First-principles data

TbRu2B2 (I4/mmm), uniaxial [110] strain of -1% / PBEsol+SOC / density of states within about 0.2 eV of the Fermi energy 1.688 states/eV per atom / maximum local spin moment 5.757 Bohr magnetons / largest single-atom μ_orb (magnitude) 1.481 Bohr magnetons
I2Cl (C2) / r2SCAN+D3(BJ) (remark: doubtful: it relaxed to a cell whose proportions differ from the given one's by over 8%) / largest normal-mode wavenumber at the simulation cell's Brillouin-zone center 254.2 cm⁻¹